Calculated properties

rhombohedral Pb2CGe(11-20) slab (R3m), slab thickness = 8.2 Å; PBE; workfunction: 3.80 eV
orthorhombic CaBi2(001) slab (Cmcm), slab thickness = 11.3 Å; PBEsol+D3(BJ); calculated electronic band gap: 0.00 eV [observed: bulk CaBi2 (Cmcm): band gap 0 eV (a metal, no gap)]